formula	case	method	remark	carbon-13 contact hyperfine coupling [MHz]	anisotropic ¹³C HFC A_aniso (A∥ = A_iso + 2A_aniso) [MHz]	Voronoi spin population of the atom [electrons]
4H-silicon carbide	gallium dopant on a silicon site neighboring a beryllium dopant on a silicon site, 4H polytype, charge 0, spin 1/2, on the hexagonal site of Si and the hexagonal site of Si, about C1 symmetry, nucleus: C with 4 Si at 1.87 to 1.91 Å, 3.06 Å from the atom with the most spin	PBEsol on HSE06 geometries	not fully relaxed; probably depends on the cell's size	4.49	4.62	0.043